SrPdCu4 (space group P-6m2)
functional: vdW-DF-cx
DOS within ~0.2 eV of EF: 0.275 states/eV per atom

NbV3C4 (space group Pmmm)
functional: r2SCAN
DOS within ~0.2 eV of EF: 0.504 states/eV per atom

MoCu (space group P4/mmm)
functional: PBEsol
DOS within ~0.2 eV of EF: 0.694 states/eV per atom
mean Fermi speed: 5.774 10⁵ m/s
GH: 62.25 GPa
E_Hill: 170.8 GPa
elastic stiffness coefficient c11: 385.6 GPa
elastic stiffness coefficient c12: 133.0 GPa

BaSb2O6 (space group P4/mmm), +1% biaxial strain in the (001) plane
functional: MS1
DOS within ~0.2 eV of EF: 0.243 states/eV per atom
ΔE vs. the undeformed cell: 2.495 meV per atom
average in-plane stress (tensile positive): 3.038 GPa